First-principles data

free-standing (001) nanosheet of β-Ga2O3 (C2/m) containing 6 layers of cations, Miller indices referred to a 12.2 × 3.0 × 5.8 Å cell, 2×1 surface cell, 1 H2O adsorbed per 37 Å² cell on each surface by r²SCAN+rVV10 (remark: this method missed its lab check) -> specific surface energy (mean of both faces, relative to the crystal and free H2O at 0 K) 0.77 J/m^2, average adsorption energy E_ads per H2O molecule, referenced to the clean slab (negative if favourable) -2.566 eV
substrate-free ultrathin film of anatase-type TiO2 (parent space group I41/amd, (101) orientation, 4 cation layers), 2 adsorbed HF per face in a 2×1 cell (39 Å²) by PBEsol on r²SCAN+rVV10 geometries (remark: not checked against measurements) -> specific surface energy (mean of both faces, relative to the crystal and free HF at 0 K) -0.42 J/m^2, average adsorption energy E_ads per HF molecule, referenced to the clean slab (negative if favourable) -1.207 eV
free-standing Hf0.5Zr0.5O2 slab (parent phase: polar orthorhombic Pca21, orientation: (110), cation layers: 8), polar c axis, layer-by-layer Hf/Zr ordering, 3 adsorbed H2O per face per 37 Å² surface unit cell by one-shot HSE06 on r²SCAN+rVV10 orbitals and geometries (remark: the same calculation in r2SCAN+rVV10 missed its lab check) -> specific surface energy (mean of both faces, relative to the crystal and free H2O at 0 K) -0.27 J/m^2, average adsorption energy E_ads per H2O molecule, referenced to the clean slab (negative if favourable) -1.424 eV
t-HfO2 (110) slab in vacuum (P42/nmc, 6 cation layers), indexing cell: 3.6 × 3.6 × 5.2 Å, adsorbate: O (as peroxide), coverage per face: 2 O per 26 Å² cell by r²SCAN on r²SCAN+rVV10 geometries (remark: not checked against measurements) -> specific surface energy (mean of both faces, relative to the crystal and free O2 at 0 K) 1.92 J/m^2, relative energy ΔE taking the bulk m-phase (P21/c) and isolated O2 at 0 K as zero 666.2 meV per cation, energy of the parent bulk crystal relative to the bulk monoclinic (P21/c) phase 147.5 meV per cation, abs. face-to-face vacuum-level offset 0.01 eV